Task: estimate the optB88-vdW//rev-vdW-DF2 result for a CHC adlayer on the Si-terminated PtSi(011) surface (axes b < a < c) (1.58 nm² of surface per periodic cell) (remark: not checked against measurements; the surface itself rearranges).
Answer: mean formation energy per adsorbate (7.6 per nm², against CH4(g) and H2(g)) 3.75 eV, mean formation energy per adsorbate (10.1 per nm², against CH4(g) and H2(g)) 3.96 eV and mean formation energy per adsorbate (10.8 per nm², against CH4(g) and H2(g)) 3.99 eV

Task: estimate the HSE06-D3(BJ)//r²SCAN+rVV10 result for the reaction Al* + 3 F* + 3 Ga(NMe2)3(g) → Al(NMe2)3(g) + 3 GaF(NMe2)2(g) at the added Al atom (originally bonded to 5 F) on α-AlF₃ (011̄2) surface with one additional AlF₃ unit on it (simulation cell with a 1.92 nm² cross-section parallel to the surface) (remark: r2SCAN+rVV10 missed its lab check on which materials etch).
Answer: overall reaction energy per atom removed 4.12 eV

Q: What does DFT-r2SCAN give for substitutional C on the O site neighboring substitutional C on the O site (C_O–C_O) in α-quartz SiO₂ (P3₂21) (charge -1, C1 symmetry, local vibrational mode: the 2nd highest of 2, shared by the defect's C and C, in a phonon gap)?
A: The share of the mode's kinetic energy (on the other of the defect's two C) is 0.50, the share of the mode's kinetic energy (on one of the defect's two C) is 0.20, the share of the mode's kinetic energy (on a Si 1.80 Å from the defect's C, the higher in share of 2 such) is 0.14, the share of the mode's kinetic energy (on a Si 1.82 Å from the defect's C, the higher in share of 2 such) is 0.05, the share of the mode's kinetic energy (on a Si 1.82 Å from the defect's C, the lower in share of 2 such) is 0.03 and the share of the mode's kinetic energy (on a Si 1.80 Å from the defect's C, the lower in share of 2 such) is 0.02.

Task: estimate the ωB97M-V//ωB97X-D3(BJ) result for MoCl₃I → MoCl₂I + Cl (gas phase) (remark: not checked against measurements).
Answer: bond dissociation energy at 0 K 3.35 eV

Task: estimate the a collision-limit estimate on ωB97M(2)//PBE0-D3(BJ) result for the gas-phase reaction AgI → Ag + I (remark: not checked against measurements).
Answer: log10 of an upper bound on the high-pressure rate constant in s⁻¹ (200 °C) -11.8, log10 of an upper bound on the high-pressure rate constant in s⁻¹ (300 °C) -7.3 and log10 of an upper bound on the high-pressure rate constant in s⁻¹ (400 °C) -4.1

Task: estimate the scalar-relativistic LDA result for an isolated pair of neutral S and Ga atoms (lowest electronic state found, relative to the separate atoms) (remark: not checked against measurements).
Answer: interaction energy (1.8 Å apart) -3.749 eV and interaction energy (2 Å apart) -4.574 eV

Task: estimate the HSE06-D3(BJ)//r²SCAN+rVV10 result for the etch step F2(g) → F (on a further Ge) + F (on a further Si), with the surface's Ge-Si parted (the first reaction of F2 near the Si-Ge back bond of (*Ge)SiF3; once the site has reacted with 2 F2) on Si₀.₅Ge₀.₅(100)-(2×1) slab with every dimer atom bonded to a single F (at a site where one Ge atom starts bonded to Si at 2.36, Ge at 2.43, Ge at 2.44, Ge at 2.45 Å, 1.22 nm² cell) (remark: r2SCAN+rVV10 missed its lab check on barriers; another bond may react more easily; one random arrangement of the alloy; the saddle may be that of another motion).
Answer: activation barrier (from the adsorbed state) 0.11 eV, transition-state energy (relative to the separated reactants) 0.06 eV, reverse barrier 7.42 eV and overall barrier (largest rise from any state to a later one) 0.11 eV

Q: What does LAK + Boltzmann transport with a constant relaxation time give for Sc₃RhC₄ (Immm) (r²SCAN geometry, a < b < c setting) (remark: the same calculation in r2SCAN missed its lab check on Hall coefficients for a constant mean free path; the lattice has imaginary phonons at 295 K in one or more functionals; a component's sign depends on the scattering that is assumed; so anisotropic that a polycrystal's value can lie far from the mean)?
A: The ordinary weak-field Hall coefficient at 295 K (negative if electron-like) (field along a) is 0.302 ×10⁻¹⁰ m³/C, the ordinary weak-field Hall coefficient at 295 K (negative if electron-like) (field along b) is 5.47 ×10⁻¹⁰ m³/C, the ordinary weak-field Hall coefficient at 295 K (negative if electron-like) (field along c) is 3.15 ×10⁻¹⁰ m³/C and the ordinary weak-field Hall coefficient at 295 K (negative if electron-like) (averaged over directions) is 2.98 ×10⁻¹⁰ m³/C.

Q: What does r²SCAN+rVV10 give for an O vacancy near the interface of amorphous HfO₂ on single-layer MoS₂ (5.2 Å from interface 1 in a-HfO₂, coordinated by 4 Hf) (remark: one site in one model; one charge is only metastable; a nearby site is lower; a lower state of another sort isn't counted; not converged with the cell's size; a lower structure may be missing; the same calculation in HSE06 missed its lab check)?
A: The transition level above valence band of monolayer MoS2 (+2/+1) is 2.76 eV and the transition level above valence band of monolayer MoS2 (+2/0) is 2.50 eV.

Q: What does PBE0-D3(BJ)//ωB97X-D3(BJ) give for the gas-phase dissociative ionization e⁻ + CoF(CO)3 → Co(CO)3⁺ + F + 2 e⁻ (remark: not checked against measurements; a ground state's spin is unsure)?
A: The thermochemical threshold energy at 0 K is 11.33 eV.

Q: What does r²SCAN ΔSCF on HSE06 geometries give for a Si atom (bonded to 4 Si at 2.33 to 2.38 Å; 3.8 Å from the defect's centre; 8.5 Å into the Si from the interface) at a Si vacancy (charge -1; spin moment 1 μB; 6.7 Å into the Si from the interface) in a stack of SiO₂ film on the Si(110) substrate (remark: atoms' shifts narrowly missed their lab check; one small model of the interface; the mean of any spin-split line; the frozen core made Si's shifts 12% too large in test molecules)?
A: The core-level Si 2p binding-energy shift (relative to the mean line inside the Si without the defect) is -0.45 eV.

Task: estimate the r²SCAN + Boltzmann transport result for hcp-Ru(101̄0) slab with one Ta atom adsorbed per supercell (terminated with the top layer 0.78 Å above the second layer, surface cell area 92 Å²) (remark: this method missed its lab check).
Answer: diffuseness 1 - p of electron scattering (share of drift momentum lost, 0 if specular) 0.722, added resistivity times thickness per surface of a thick film (averaged over current directions) 4.88 μΩ cm nm, added resistivity times thickness per surface of a thick film (current along [1-210]) 6.23 μΩ cm nm, added resistivity times thickness per surface of a thick film (current along [0001]) 3.53 μΩ cm nm, diffuse-scattering cross-section per defect 24.7 Å² and rise in resistivity times thickness over the clean surface's, scaled to one defect per nm² 1.67 μΩ cm nm

Q: What does rev-vdW-DF2 give for Mn in place of one Mo atom 2.3 Å below the stepped Mo(321) surface (remark: this method missed its lab check on pure metals; reference state: its moment differs between functionals, so its structure may too)?
A: The segregation energy (from the like site 4.0 Å deep, negative if this site is favored) is -0.03 eV.

Task: estimate the DFT-r2SCAN result for interstitial Be in wurtzite ZnO (P63mc) (in the lowest form on its migration path) (remark: not checked against measurements).
Answer: relaxation volume (charge +2, Fermi level at the valence band top) 13.3 Å³ and relaxation volume (charge +2, Fermi level at the conduction band bottom) 16.6 Å³

Q: What does DFT-r2SCAN give for an In atom (with a share of the trapped electrons; neighbours O at 2.15, 2.23, 2.24, 2.36 and 2.36 Å; nearest metal In at 2.85 Å; 3.03 Å from the defect) at interstitial H (charge -1; as a hydroxyl; nearest metals In at 2.2 Å, In at 2.4 Å, In at 2.5 Å, In at 3.0 Å and In at 3.4 Å) in amorphous In₂O₃ (a-In₂O₃) (remark: not checked against measurements; a learned potential made the glass; it may ionize in a larger cell; metals trap two of the electrons, and in HSE06 such forms are almost never as stable as charge +1; without the cell's charged background, about 0.2 eV higher per unit of positive charge; with the core hole its sign may differ)?
A: The initial-state In 1s binding-energy shift (relative to its element's mean in the defect-free film) is 0.39 eV and the initial-state In 1s binding-energy shift (relative to the same atom without the defect) is 0.24 eV.

Task: estimate the DFT-r2SCAN result for cleavage through a sheet of V on Cu sites in the (111) plane of Cu (Fm-3m) (4.52 V per nm² or 1 per 4 primitive cells of the plane, neutral cell, cut between atomic planes 2.06 Å apart).
Answer: rigid separation energy (at a rigid opening of 0.25 Å) 0.282 J/m², rigid separation energy (at a rigid opening of 0.45 Å) 0.713 J/m², rigid separation energy (at a rigid opening of 0.5 Å) 0.829 J/m², rigid separation energy (at a rigid opening of 0.65 Å) 1.169 J/m², rigid separation energy (at a rigid opening of 0.9 Å) 1.683 J/m² and rigid separation energy (at a rigid opening of 1.4 Å) 2.418 J/m²